Computed values

- B4Ga8O18 (No. 8): r2SCAN magnetic moment 0.00 μB per atom
- LaCO (C2/m): HSE06 magnetic moment 0.00 μB per atom
- Al2CaN4Si (No. 121): r2SCAN magnetic moment 0.00 μB per atom
- Ca6HfO8 (calcium hafnium oxide) (No. 225): r2SCAN+rVV10 magnetic moment 0.00 μB per atom
- Mg3S2Se (No. 71): r2SCAN+rVV10 magnetic moment 0.00 μB per atom
- Hg5Ga2Te8 (mercury gallium telluride) (No. 119): r2SCAN+rVV10 magnetic moment 0.00 μB per atom
- La2BiN (P4/nmm): r2SCAN magnetic moment 0.00 μB per atom
- BiPt2Te3 (bismuth platinum telluride) (No. 164): r2SCAN magnetic moment 0.00 μB per atom
- PbTaF7 (lead tantalum fluoride) (No. 11): r2SCAN0 magnetic moment 0.00 μB per atom
- spinel MgSc2Te4: r2SCAN magnetic moment 0.00 μB per atom
- Ca3Ga2Ge3O12 garnet: r2SCAN magnetic moment 0.00 μB per atom
- MoO7SeZn2 (No. 4): HSE06 magnetic moment 0.00 μB per atom